Simulation summary

Compound, Functional, Remark, Vibrational contribution to the thermal conductivity at 300 K [W m-1 K-1]
amorphous Co₆₃Ni₂₁B₁₆ (at.%), DFT (r2SCAN), a learned potential made the glass; this method failed its lab check, 0.98
amorphous Fe₄₄Co₃₆B₂₀ (at.%), DFT (r2SCAN), a learned potential made the glass; this method failed its lab check, 0.92
amorphous Mo52W25Ni14Co9, DFT (r2SCAN), a learned potential made the glass; some cells are partly ordered; this method failed its lab check, 0.70
amorphous Co₅₃Fe₂₇Hf₁₄Si₆ (at.%), DFT (r2SCAN), a learned potential made the glass; this method failed its lab check, 0.68
amorphous Fe₆₈Si₁₈B₁₄ (at.%), DFT (r2SCAN), a learned potential made the glass; this method failed its lab check, 0.86
amorphous Fe₆₇B₂₅P₈ (at.%), DFT (r2SCAN), a learned potential made the glass; this method failed its lab check, 0.81
amorphous Fe50Co40B10, DFT (r2SCAN), a learned potential made the glass; some cells are partly ordered; this method failed its lab check, 0.97
amorphous Co₅₉Fe₃₀P₁₁ (at.%), DFT (r2SCAN), a learned potential made the glass; some cells are partly ordered; this method failed its lab check, 0.96
amorphous Fe₇₇Nb₁₀B₁₃ (at.%), DFT (r2SCAN), a learned potential made the glass; this method failed its lab check, 0.85
amorphous Co₇₅Mo₈Ga₅B₁₂ (at.%), DFT (r2SCAN), a learned potential made the glass; some cells are partly ordered; this method failed its lab check, 0.93
amorphous Fe₆₅Ni₁₁B₂₄ (at.%), DFT (r2SCAN), a learned potential made the glass; this method failed its lab check, 0.92
amorphous Co₈₆Zr₈B₆ (at.%), DFT (r2SCAN), a learned potential made the glass; this method failed its lab check, 0.89
amorphous Fe₇₃Nb₁₀Si₁₇ (at.%), DFT (r2SCAN), a learned potential made the glass; this method failed its lab check, 0.83
amorphous Fe₆₈Ti₁₅B₁₇ (at.%), DFT (r2SCAN), a learned potential made the glass; this method failed its lab check, 0.89
amorphous Fe₆₀Co₂₀Si₆B₁₄ (at.%), DFT (r2SCAN), a learned potential made the glass; this method failed its lab check, 0.92
amorphous Co75B15Fe10, DFT (r2SCAN), a learned potential made the glass; this method failed its lab check, 0.96
amorphous Fe₇₃Ti₁₂B₁₅ (at.%), DFT (r2SCAN), a learned potential made the glass; this method failed its lab check, 0.94
amorphous Fe₄₈Co₂₂Ni₁₉P₁₁ (at.%), DFT (r2SCAN), a learned potential made the glass; this method failed its lab check, 0.96
amorphous Fe₇₂Co₁₈B₁₀ (at.%), DFT (r2SCAN), a learned potential made the glass; this method failed its lab check, 0.95
amorphous Fe₆₃Nb₁₃B₂₄ (at.%), DFT (r2SCAN), a learned potential made the glass; this method failed its lab check, 0.75
amorphous Fe₆₉Ga₁₉P₁₂ (at.%), DFT (r2SCAN), a learned potential made the glass; some cells are partly ordered; this method failed its lab check, 0.83
amorphous Co₇₀Ga₂₀B₁₀, DFT (r2SCAN), a learned potential made the glass; some cells are partly ordered; this method failed its lab check, 0.98
amorphous Co₆₃Ti₁₄Ta₁₂Fe₁₁ (at.%), DFT (r2SCAN), a learned potential made the glass; some cells are partly ordered; this method failed its lab check, 0.74
amorphous Ni₇₄B₂₆ (at.%), DFT (r2SCAN), a learned potential made the glass; this method failed its lab check, 1